Computed values

Within r2SCAN, vacancy-assisted Li migration in Si2 Ti1 (space group Fddd) (replacing silicon, with a silicon-site vacancy as its partner, axes labelled in order of increasing length a, b, c) is found to have a Q_B(Li, TS) from Bader charge analysis of 0.82 e, a m_Li at the TS of 0.0 μB, a V_rel (saddle point) of 5.2 Å³, a nearest lithium-silicon distance at the transition state of 2.46 Å and a nearest lithium-titanium distance at the transition state of 2.53 Å.

Nb-site Li at the energy barrier top for 1/2[1-11] shear on (110) in Nb (space group Im-3m) was studied in r2SCAN, where its QTAIM charge of Li in the site adjacent to the fault plane equals 0.82 e, its d_NN(Li), site closest to fault plane equals 2.817 Å, its net atomic charge of Li from Bader analysis, far from the fault equals 0.82 e, its d_NN(Li) far from the fault equals 2.86 Å and its V_rel (far from the fault) equals -2.9 Å³.

Within r2SCAN, interstitial Li at the inversion domain boundary of the type IDB* on (10-10) in ZnO (space group P63mc) (charge +1) is found to have a Bader charge on Li at the most stable fault site of 0.89 e, a d_NN(Li), lowest-energy fault site of 2.005 Å, a net atomic charge of Li from Bader analysis, far from the fault of 0.88 e and a d_NN(Li) far from the fault of 1.909 Å.

lone lithium atom on a free-standing one-layer 1H-MoS2 membrane with one missing S atom in the top face (adsorption geometry, approach from the underside) was studied in r2SCAN+rVV10, where its net Bader charge of Li equals 0.91 e, its Hirshfeld spin moment of Li equals 0.00 μB, its total spin moment M_tot equals 1 μB, its distance of closest approach between Li and S atoms equals 2.37 Å and its distance of closest approach between Li and Mo atoms equals 2.99 Å.